Simulation summary

Calculations on a neutral Ta vacancy (9-fold site) in Ta3Cu2 in I4/mmm (25-atom cell) with optB86b-vdW yield a density of states within about 0.4 eV of the Fermi energy of 0.681 states/eV per atom. Calculations on the (110) surface plane of Rb3CrH6 in Fm-3m, cubic (slab thickness = 9.3 Å) with HISS yield a computed band-gap energy of 3.81 eV. Calculations on Sr3RhIn3Sn2 in P-62m, hexagonal with DFT-PBEsol yield a compression modulus of 50 GPa. With DFT-PBEsol, we obtain for the (110) surface of RbNbS3 in Cmc21 (12.2 Å film) an EA of 4.25 eV. With DFT-PBEsol, we obtain for ZrWAg in P4/nmm a computed band-gap energy of 0.00 eV. With DFT-PBEsol, we obtain for Sr4Ca4SiGe3 in I4mm, tetragonal a mean atomic volume of 30.5 A^3/atom. Calculations on the (11-20) surface plane of Mo2CrRuN4 in P3m1, trigonal (slab thickness = 4.2 Å) with DFT-HSE06 yield a work function φ of 4.28 eV. With DFT (LDA), we obtain for the (100) surface of AgAl3 in P4/nmm (12.9 Å film) (remark: doubtful) a density of states within about 0.2 eV of the Fermi energy of 0.375 states/eV per atom.